Calculations on Al$_{22}$GaGdGe$_{6}$O$_{48}$ [P1] with HSE06 yield a calculated electronic band gap of 5.20 eV.
With the study of adsorption in HSE06 (starting from r2SCAN+rVV10's structures), we obtain for HgBaSe$_{2}$(001) [Pnma] a DFT-HSE06 adsorption energy of atomic oxygen of 1.86 eV, a DFT-HSE06 adsorption energy of atomic sulfur of 0.53 eV and an E$_{ads}$(O) − E$_{ads}$(S) (HSE06) of 1.33 eV.
Calculations on Sn$_{5}$MgBiLi$_{5}$O$_{16}$ [C222$_{1}$] with r2SCAN yield a calculated electronic band gap of 2.18 eV.
Calculations on Cr$_{2}$AgAs$_{2}$S$_{4}$ [R$\bar{3}$m] with r2SCAN yield a D$_{calc}$ of 4.62 g/cm³, an energy above the lowest-energy combination of other phases of 43 meV per atom, a crystal binding energy relative to isolated atoms of 3.64 eV per atom and a DOS at E$_{F}$ of 0.29 per eV per atom.
With r2SCAN0, we obtain for Ca15AgO16 [C2/m] a ΔE$_{f}$ of -3.00 eV per atom.
With r2SCAN+rVV10, we obtain for Cd(SH)Cl [P63mc] a D$_{calc}$ of 3.74 g/cm³, an energy above the lowest-energy combination of other phases of 48 meV per atom and a crystal binding energy relative to isolated atoms of 2.77 eV per atom.
With r2SCAN, we obtain for CuAl3P2Se2 [P-4m2] a D$_{calc}$ of 3.60 g/cm³, an energy above the lowest-energy combination of other phases of 6 meV per atom and a crystal binding energy relative to isolated atoms of 4.06 eV per atom.
Calculations on CuLiTe [F$\bar{4}$3m] with r2SCAN+rVV10 yield a D$_{calc}$ of 5.90 g/cm³, an energy above the lowest-energy combination of other phases of 15 meV per atom and a crystal binding energy relative to isolated atoms of 3.36 eV per atom.